First-principles data

At the HSE06 hybrid DFT level, Y3ScO6 in R3 (-1.6% uniaxial strain along [0001]) (remark: doubtful) shows a reciprocal of the direction-averaged inverse hole effective mass of 2.247 m_0.
According to SCAN+rVV10, Cu2TiSe2Te in Imm2, no. 44 (under biaxial strain of +1.5% in the (001) plane) has a reciprocal of the direction-averaged inverse hole effective mass of 0.620 m_0.
According to r2SCAN meta-GGA, LiIrSi2O6 in R3, no. 146 (remark: doubtful) has a reciprocal of the direction-averaged inverse hole effective mass of 3.031 m_0.
At the mBJ level, Al8P5As3 in Amm2 (on the lattice of Al8P5Sb3) shows a reciprocal of the direction-averaged inverse hole effective mass of 0.364 m_0.
According to rVV10, C5H5N3O in P-1, no. 2 (remark: doubtful) has a reciprocal of the direction-averaged inverse hole effective mass of 2.224 m_0.
At the vdW-DF-C09 level, Ba3SSe2 in Immm, no. 71 shows a reciprocal of the direction-averaged inverse hole effective mass of 0.478 m_0.
At the HSE03 level, NaSrHgBi in F-43m (-4.5% biaxial strain in the (001) plane, other dimensions held) (remark: doubtful) shows a reciprocal of the direction-averaged inverse hole effective mass of 0.235 m_0.
At the DFT (PBEsol) level, ScB6As7 in R3 shows a reciprocal of the direction-averaged inverse hole effective mass of 0.371 m_0, a G_VRH of 47.05 GPa, a Hill Young's modulus E_H of 123.7 GPa, an elastic tensor component C11 of 163.7 GPa and an elastic tensor component C12 of 75.51 GPa.